PBEsol predicts that HfZrTi2N4O2 (P1) (remark: doubtful: it includes the strain energy of another functional's geometry) has an E_mix (ref. ZrTiN2O and HfTiN2O, both Cc) of 0.432 meV per atom.